Simulation summary

| crystal | space group | theory | proportion of κ_L due to wave-like phonon tunnelling at 300 K (Boltzmann equation, r2SCAN) [%] | κ_ph anisotropy (most conductive over least conductive direction) at T = 300 K in r2SCAN | smallest principal value of the lattice thermal conductivity tensor at 300 K calculated with the r²SCAN functional [W/(m·K)] | mean phonon Γ/ω (r2SCAN, 300 K) [%] | average lattice thermal conductivity at 300 K from the Boltzmann transport equation with r2SCAN [W/(m·K)] |
|---|---|---|---|---|---|---|---|
| chalcopyrite lithium indium telluride | I-42d, #122 | Boltzmann equation in r2SCAN | 1.00 | 1.37 | 4.63 | 1.3 | 5.21 |
| TiLuSbO6 | P312, #149 | Boltzmann equation in r2SCAN | 2.48 | 1.13 | 8.04 | 1.6 | 8.75 |